Simulation summary

At the r2SCAN+rVV10 level, the etch step (*O)3Si(OH) + HF(g) + NH3(g) → (*O)3SiF + H2O(g) + NH3(g) (HF replacing OH, with NH3 as the proton's relay) on amorphous SiO2 surface with an OH density of 4.1 nm⁻² (Si site with initial Si–O bond lengths of 1.59, 1.61, 1.64 and 1.65 Å, cell area 1.45 nm²) (remark: not checked against measurements; one patch of a glass that a learned potential made; one site of one small amorphous model; the surface is metastable, as it has a lower form) shows a total co-adsorption energy of the two molecules in the initial state, negative for binding of -1.83 eV, a net reaction energy including product desorption, relative to the separated reactants of -0.34 eV, a reaction energy from the separated reactants to the adsorbed products, before desorption of -1.64 eV and a total desorption energy of both gaseous products of 1.30 eV.